Simulation summary

G0W0 with spin-orbit coupling predicts that Li2BaSiS4 [I-42m] has a theoretical energy band gap of 4.7 eV.
r2SCAN+rVV10 predicts that monoclinic Mg2ZnSe2S [Cc, no. 9] has a theoretical energy band gap of 3.0 eV.